Calculated properties

| formula | space group | theory | result |
|---|---|---|---|
| monoclinic CsK5Mg6F18 | C2/m | r2SCAN+rVV10 | elongation of the Wulff shape 1; flatness of the minimum-surface-energy crystal shape 1; Wulff area fraction of the main facet family 32 %; area-weighted mean surface energy from the Wulff construction 0.68 J m-2; 5 nm particle formation energy -3.524 eV per atom; Wulff shape sphericity Ψ 0.84 |
| triclinic Cs2HgBe11NiHf12Te12 | P1 | r2SCAN+rVV10 | elongation of the Wulff shape 1.06; flatness of the minimum-surface-energy crystal shape 4.37; Wulff area fraction of the main facet family 67 %; 5 nm particle formation energy -0.541 eV per atom |
| trigonal RbHf7N8 | P-3m1 | r²SCAN | elongation of the Wulff shape 1; Wulff area fraction of the main facet family 66 %; 5 nm particle formation energy -1.628 eV per atom; Wulff shape sphericity Ψ 0.67 |
| hexagonal Sc4SiN3 | P6_3/mmc | r²SCAN | elongation of the Wulff shape 1.61; flatness of the minimum-surface-energy crystal shape 1; Wulff area fraction of the main facet family 55 %; area-weighted mean surface energy from the Wulff construction 1.74 J m-2; 5 nm particle formation energy -1.593 eV per atom; Wulff shape sphericity Ψ 0.91 |
| orthorhombic bismuth tantalate (BiTaO4) | Pnna | r²SCAN | elongation of the Wulff shape 1.12; flatness of the minimum-surface-energy crystal shape 1.06; Wulff area fraction of the main facet family 30 %; area-weighted mean surface energy from the Wulff construction 0.87 J m-2; 5 nm particle formation energy -2.327 eV per atom; Wulff shape sphericity Ψ 0.91 |
| orthorhombic La4Zn3O9 | Pnma | r²SCAN | elongation of the Wulff shape 1.05; flatness of the minimum-surface-energy crystal shape 1.06; Wulff area fraction of the main facet family 28 %; area-weighted mean surface energy from the Wulff construction 1.05 J m-2; 5 nm particle formation energy -2.743 eV per atom; Wulff shape sphericity Ψ 0.94 |
| Zr3Si3TeSe2 | P4/nmm | r2SCAN+rVV10 | elongation of the Wulff shape 1; flatness of the minimum-surface-energy crystal shape 6.01; Wulff area fraction of the main facet family 74 %; area-weighted mean surface energy from the Wulff construction 0.53 J m-2; 5 nm particle formation energy -0.988 eV per atom; Wulff shape sphericity Ψ 0.57 |
| tetragonal Ba2Fe2OSe2F2 | I4/mmm | r²SCAN | elongation of the Wulff shape 1; flatness of the minimum-surface-energy crystal shape 1.01; Wulff area fraction of the main facet family 43 %; area-weighted mean surface energy from the Wulff construction 0.52 J m-2; 5 nm particle formation energy -2.234 eV per atom; Wulff shape sphericity Ψ 0.95 |